First-principles data

orthorhombic Ni$_{4}$YSi in #65, geometry optimized at the r²SCAN level, axis convention c < a < b; PBEsol + Boltzmann transport with a constant relaxation time (remark: the same calculation in r2SCAN missed its lab check on Hall coefficients for a constant mean free path); ordinary weak-field Hall coefficient at 295 K (negative if electron-like) (field along a): 0.259 ×10⁻¹⁰ m³/C; ordinary weak-field Hall coefficient at 295 K (negative if electron-like) (field along b): 0.274 ×10⁻¹⁰ m³/C; ordinary weak-field Hall coefficient at 295 K (negative if electron-like) (field along c): -0.626 ×10⁻¹⁰ m³/C; ordinary weak-field Hall coefficient at 295 K (negative if electron-like) (averaged over directions): -0.031 ×10⁻¹⁰ m³/C
gaseous Ru(acac)3⁺, triplet, cation of: tris(acetylacetonato)ruthenium; B2GP-PLYP-D3(BJ)//ωB97X-D3(BJ) (remark: the singlet is spin-contaminated, so the true gap is probably about twice this); electronic energy of the singlet relative to the triplet: 0.29 eV
gas-phase reaction Mo(cyclo[CH2CHCHCHCHCHCH])(CO)2 + SiF(OH)(OSiH3)2 → MoH(cyclo[CH2CHCHCHCHCHCH])(OSiF(OSiH3)2)(CO)2, second reactant: a molecular model of a silanol beside a fluoride; surface modeled: silica; ωB97M-V//ωB97X-D3(BJ); Eckart tunneling factor at the highest transition state (100 °C): 1; Eckart tunneling factor at the highest transition state (200 °C): 1; Eckart tunneling factor at the highest transition state (300 °C): 1; Eckart tunneling factor at the highest transition state (400 °C): 1
gas-phase ion-pair formation e⁻ + Te(NMe2)(OH) → Te(OH)⁻ + NMe2⁺ + e⁻; B2GP-PLYP-D3(BJ)//ωB97X-D3(BJ) (remark: not checked against measurements; a ground state's spin is unsure; the ion is taken intact, though it has a lower isomer); thermochemical threshold energy at 0 K: 9.07 eV
amorphous indium gallium zinc oxide with an atomic ratio of In:Ga:Zn = 10:1:1, O atom (bonded to 4 In at 2.11 to 2.57 Å), pristine, quenched model 1; HSE06 on r2SCAN geometries (remark: such values missed their lab check; a learned potential made the glass); quadrupole coupling C_Q of ¹⁷O: 2.08 MHz
scission of CH$_{3}$CHCH* into CH$_{2}$CHCH* and H* on Si-terminated MnP-type RhSi(011) (cell axes ordered b < a < c); rev-vdW-DF2; C-H distance in the transition state (breaking bond): 1.69 Å; magnitude of the transition state's imaginary frequency (rigid slab): 557 cm-1; net Bader charge on the adsorbate in the transition state: -1.10 e; zero-point correction to the forward barrier: -0.15 eV
pristine ruthenium (0001) substrate, C atom (bonded to 3 F and C) of intact adsorbed CF3COOH, coverage = 0.99/nm2; PBEsol ΔSCF on r2SCAN+rVV10 geometries (remark: not checked against measurements); core-level C 1s binding-energy shift (relative to C bonded to 3 F and C in gaseous CF3COOH, after adding the adsorbate-free surface's work function): -2.86 eV
hexagonal tantalum(III) nitride in #187, H in an interstitial position, P_H$_{2}$ = 1 bar, solid solution only, compounds not considered; RPBE on rescaled r2SCAN geometries (remark: not checked against measurements); log10 of the solubility in H atoms per host atom (100 °C): -19.9; log10 of the solubility in H atoms per host atom (400 °C): -12.8; log10 of the solubility in H atoms per host atom (800 °C): -9.5
amorphous In-Ga oxide (In:Ga = 1:2), O atom (neighbours Ga at 1.86 Å (which has 5 O), Ga at 1.89 Å (3 O), Ga at 1.99 Å (5 O); 3.02 Å from the defect) at an O vacancy (charge +1; the missing O was bonded to 3 Ga; nearest metals Ga at 1.9 Å, Ga at 2.0 Å, Ga at 2.5 Å, In at 3.2 Å and Ga at 3.3 Å); HSE06 on r2SCAN geometries (remark: not checked against measurements; a learned potential made the glass; it may ionize in a larger cell; this form is never the stable one in HSE06); isotropic ¹⁷O hyperfine coupling: -70.3 MHz; principal ¹⁷O hyperfine value (smallest in size): -58.9 MHz; principal ¹⁷O hyperfine value (middle in size): -59.5 MHz; principal ¹⁷O hyperfine value (largest in size): -92.5 MHz
Ge(100)-(2×1) with SH-Ge-Ge-H dimers, all oriented the same way along the row, reaction S-H* + MoO2Cl2 → S-MoO2Cl* + HCl (first ligand exchange), 1.28 nm² supercell; transition-state theory on rev-vdW-DF2//r2SCAN+rVV10 (remark: r2SCAN+rVV10 missed its lab check on barriers); log10 of the rate of crossing the barrier in s⁻¹ (from the gas at 1 Torr, per free site, 100 °C): -1.8; log10 of the rate of crossing the barrier in s⁻¹ (from the gas at 1 Torr, per free site, 200 °C): -1.5; log10 of the rate of crossing the barrier in s⁻¹ (from the gas at 1 Torr, per free site, 300 °C): -1.3; log10 of the rate of crossing the barrier in s⁻¹ (from the gas at 1 Torr, per free site, 400 °C): -1.1; log10 of the rate constant of crossing the barrier in s⁻¹ (from the adsorbed state, 100 °C): 4.8; log10 of the rate constant of crossing the barrier in s⁻¹ (from the adsorbed state, 200 °C): 6.4
dissociative electron ionisation of an isolated SnHI molecule into SnI⁺, atomic hydrogen and 2 outgoing electrons; ωB97M-V//ωB97X-D3(BJ) (remark: not checked against measurements); thermochemical threshold energy at 0 K: 9.50 eV
adatom on Cu(111), reaction Cu(CH3COO)* + CH3COOH(g) → Cu(CH3COO)2* + 0.5 H2(g) at the added Cu atom (originally bonded to 3 Cu), 1.37 nm² supercell; rev-vdW-DF2//r2SCAN+rVV10 (remark: not checked against measurements); reaction energy of the ligand's uptake: -0.53 eV
AlN(10-10), initially unterminated, after 1.1 N/nm² were exchanged for 3 Cl each, reaction N(surface) + 3 HCl(g) → 3 Cl(surface) + NH3(g), 0.93 nm² supercell; r2SCAN+rVV10 (remark: not checked against measurements); mean reaction energy (from zero up to this coverage): -5.47 eV
α-quartz silicon(IV) oxide, Au in an interstitial position, charge +2, spin 1/2, about C2 symmetry, nucleus: Si with 4 O at 1.57 to 1.70 Å, 2.91 Å from the atom with the most spin, mean of 2 alike; r2SCAN on HSE06 geometries (remark: the isotropic part lacks core polarization); isotropic ²⁹Si hyperfine coupling a: 4.54 MHz; axial ²⁹Si hyperfine coupling b (A∥ = a + 2b): 0.38 MHz
the transition state in the aqueous cleavage of the Ge-Ge bond of GeH(GeH3)(SiH3)-GeH3 (a cluster model of SiGe) by HF2⁻, 3 further explicit waters, etchant at 1 mol/L, direct path with no adduct; at this point: Ge-F forms, Ge-Ge breaks and H transfer; B3LYP-D4/C-PCM; Ge-Ge distance (bond to the leaving group): 3.552 Å; magnitude of the imaginary frequency: 47 cm-1; Ge-F distance (forming bond): 1.870 Å; angle between the forming bond and the bond to the leaving group: 177 degrees
monolayer MoS2, after replacing 11.5 S per nm² by F, reaction S(surface) + HF(g) + 1/2 H2(g) → F(surface) + H2S(g), 1.40 nm² cell; RPBE//r2SCAN+rVV10 (remark: not checked against measurements); mean reaction energy (from zero up to this coverage): 1.36 eV; mean reaction energy (from 8.6 per nm² up to this coverage): 1.38 eV
an extra Ru atom in amorphous Ta50Si20N30, relaxed from the largest voids, mean over sites; RPBE on r2SCAN geometries (remark: not checked against measurements; a learned potential made the glass); solution energy (against bulk Ru): -0.13 eV
Cl⁻ production by DEA to gas-phase TiCl$_{2}$I with TiClI as the neutral fragment; r2SCAN-D4//ωB97X-D3(BJ) (remark: not checked against measurements); thermochemical threshold energy at 0 K: 1.07 eV
Mo(321) with adsorbed cyclo-C(CH$_{2}$CH$_{3}$)CH$_{2}$CH$_{2}$CH$_{2}$CH$_{2}$CH$_{2}$; rev-vdW-DF2 (remark: this method missed its lab check); formation energy (against CH4(g) and H2(g)): 4.35 eV
trigonal Cu$_{2}$HfP$_{2}$ in #164, r2SCAN-relaxed structure; r2SCAN + SOC; ballistic conductance per area (across the (0001) plane): 0.182 ×10¹⁵ S/m²; ballistic conductance per area (across the (10-10) plane): 0.145 ×10¹⁵ S/m²; ballistic conductance per area (across the (11-20) plane): 0.141 ×10¹⁵ S/m²; ballistic conductance per area (across the (10-11) plane): 0.151 ×10¹⁵ S/m²
HfO$_{2}$:Al,Ti (Pbcn, cation fractions 12.5% Al and 6.25% Ti, compensating V_O on 3.12% of O sites), zero external stress, random alloy modelled by one Hf$_{26}$Al$_{4}$Ti$_{2}$O$_{62}$ SQS; r2SCAN (remark: not checked against measurements); shortest edge of the pseudocubic cell: 4.845 Å; middle edge of the pseudocubic cell: 5.156 Å; longest edge of the pseudocubic cell: 5.650 Å
amorphous InGaZnO4 of low density (5.24 g/cm³), Ga atom (bonded to 4 O; 3.88 Å from the defect) at an O vacancy (charge 0; the missing O was bonded to 1 In and 2 Zn; nearest metals In at 1.7 Å, Zn at 1.7 Å, Zn at 2.9 Å, Ga at 3.1 Å and Ga at 3.3 Å); HSE06 on r2SCAN geometries (remark: such values missed their lab check; a learned potential made the glass); quadrupole coupling C_Q of ⁷¹Ga: 28.7 MHz
Cl-terminated (-111) surface of monoclinic HfO$_{2}$ with 9.2 Cl atoms per nm², reaction Hf(en)* + 4 Cl* → Hf vacancy + HfCl4(en)(g) (en = ethylenediamine) at a top Hf atom (originally bonded to 4 O and 3 Cl), 1.31 nm² supercell; r2SCAN+rVV10 (remark: not checked against measurements; includes the strain of a crowded layer; may include a rearrangement of the surface); desorption energy of the etch product: 1.77 eV
LuNi in Pnma, r2SCAN structure, axes b < c < a; PBEsol; ballistic conductance per area (across the (111) plane): 0.577 ×10¹⁵ S/m²
gas-phase ion-pair formation e⁻ + Me-amd → CH3NCNCH3⁺ + CH3⁻ + e⁻, parent molecule: the neutral radical of the N,N'-dimethylacetamidinato ligand; CCSD(T)//ωB97X-D3(BJ) (remark: not checked against measurements); thermochemical threshold energy at 0 K: 9.83 eV
hydroxylated hexagonal La2O3(0001), with 10.0 OH per nm², HfCl4 adsorbed, 1.20 nm² cell, gas at 10 Pa; transition-state theory on HSE06-D3(BJ)//r2SCAN+rVV10 (remark: not checked against measurements; includes a rearrangement of the surface; the slab has a lower form; the surface has many forms, and lower ones may exist); log10 of the equilibrium fractional coverage by the intact molecule, ignoring reactions (250 °C): 0.0
amorphous In-Ga-Zn oxide (In:Ga:Zn = 5:1:3), In atom (bonded to 5 O; to 6 O without the defect; 2.99 Å from the defect) at interstitial H (charge -1; as H on metal; nearest metals Zn at 1.6 Å, Zn at 1.7 Å, Zn at 2.9 Å, In at 2.9 Å and Ga at 3.0 Å); LAK on r2SCAN geometries (remark: such values missed their lab check, which had only other elements; a learned potential made the glass; usually not the lowest form at this charge); quadrupole coupling C_Q of ¹¹⁵In: 243 MHz
gas-phase reaction AlMeCl2 + H2O → AlCl2(OH) + CH4; r2SCAN-D4//PBE0-D3(BJ) (remark: not checked against measurements; the reactants first form a complex; the barrier from the reactants' complex may be much higher); activation enthalpy at 298 K (one step, from separated reactants): -30.0 kJ/mol
CCHCCHC* dissociation into CCHC* and CHC* on Ni(111); rev-vdW-DF2; C-C distance in the transition state (breaking bond): 2.15 Å; magnitude of the transition state's imaginary frequency (rigid slab): 282 cm-1; net Bader charge on the adsorbate in the transition state: -1.22 e; zero-point correction to the forward barrier: -0.09 eV
cubic yttrium sesquioxide in #206, Ge atom occupying an Y lattice site, charge state -1, at the Y site with 6 O neighbors at 2.28 Å; r2SCAN (remark: such values missed their lab check, which had only other elements); initial-state Y 3d binding-energy shift from the perfect crystal (mean over 2 atoms 3.3 Å from the defect's centre): -0.18 eV; initial-state Y 3d binding-energy shift from the perfect crystal (one atom 3.5 Å from the defect's centre, the lower in value of 2 sorts there): -0.43 eV; initial-state Y 3d binding-energy shift from the perfect crystal (one atom 3.5 Å from the defect's centre, the higher in value of 2 sorts there): -0.18 eV; initial-state Y 3d binding-energy shift from the perfect crystal (mean over 2 atoms 3.8 Å from the defect's centre, the lower in value of 2 sorts there): -0.55 eV; initial-state Y 3d binding-energy shift from the perfect crystal (one atom 3.8 Å from the defect's centre, the higher in value of 2 sorts there): -0.09 eV; initial-state Y 3d binding-energy shift from the perfect crystal (mean over 2 atoms 3.9 Å from the defect's centre): -0.10 eV
H abstraction from SiH$_{3}$OC(CH$_{3}$)(CHC(CH$_{3}$)(O))* by the Ru/Si-terminated CsCl-type RuSi(110) surface to give SiH$_{2}$OC(CH$_{3}$)(CHC(CH$_{3}$)(O))* and H*; RPBE//rev-vdW-DF2 (remark: not checked against measurements; a lower, chelated state may have been missed); reaction energy (each species adsorbed separately): -0.10 eV
first intermediate in the aqueous cleavage of the Ti-O bond of TiF3-OTi(OH)3 (a cluster model of TiO2) by F⁻, 3 further explicit waters, etchant at 1 mol/L, a path on which the metal first binds the new group; at this point: with the bond whole and a new group other than water on the metal; B3LYP-D4/C-PCM; Ti-O distance (bond to the leaving group): 1.883 Å